Computed values

Compound & System & Functional & Remark & Result \\
\hline
gas-phase reaction Si(CH3)3(NHSi(CH3)3) + cyclo[OSiH2OSiH2] → Si(CH3)3(NHSiH2OSiH2OSi(CH3)3) & second reactant: a molecular model of a siloxane ring of two Si; surface modeled: silica & ωB97M-V//ωB97X-D3(BJ) & - & transmission coefficient κ (Eckart tunneling, highest TS, 100 °C) 1; transmission coefficient κ (Eckart tunneling, highest TS, 200 °C) 1; transmission coefficient κ (Eckart tunneling, highest TS, 300 °C) 1; transmission coefficient κ (Eckart tunneling, highest TS, 400 °C) 1 \\
La-substituted wurtzite Al$_{0.75}$Sc$_{0.25}$N (8.33% cation-site substitution) & (0001) film, +3% epitaxial strain, one Al$_{32}$Sc$_{12}$La$_4$N$_{48}$ SQS supercell & DFT-LDA & not checked against measurements & clamped static relative permittivity perpendicular to the c axis 11.71; static dielectric constant along c at fixed strain 18.78 \\